Calculated properties

crystal & symmetry & method & bulk modulus K [GPa] & lab value \\
\hline
KLaO2 & R-3m & PBEsol & 72 & - \\
K2IBr & P4/mmm & PET-OMAD-S (machine-learned potential) & 13 & - \\
ordered In$_{0.5}$Ga$_{0.5}$N & P3m1 & PBEsol & 154 & - \\
rock-salt PbTe & Fm-3m & PET-OMAD-S (machine-learned potential) & 39 & bulk modulus = 41 GPa (cubic, polycrystal, 293 K) \\